r2SCAN on r2SCAN+rVV10 geometries predicts that a surface W atom (bonded to 10 W, and to O and N of the adsorbate; 0.1 Å above the adsorbate-free surface's top heavy atom) beside reacted N2O (split into N2 (on W) and O (on W)) on bare W(110) (coverage 0.88 per nm²) (remark: other products may be lower) has a Bader charge of W (ground state) of 0.66 e and a Bader charge of W (with the core hole, counting its charge) of 0.12 e.